Calculated properties

When a Ni_i center in 4H-carborundum (in the lowest-lying minimum on its diffusion path) is calculated with PBEsol (remark: not checked against measurements), the elastic dipole P at charge 0, with Pij = P δij (positive for expansion of the host) is 11.8 eV. When an Ag_Al center in B2 nickel monoaluminide (Pm-3m) is calculated with PBEsol (remark: not checked against measurements), the principal value of the isotropic elastic dipole tensor, P (positive = expansive) is 4.1 eV.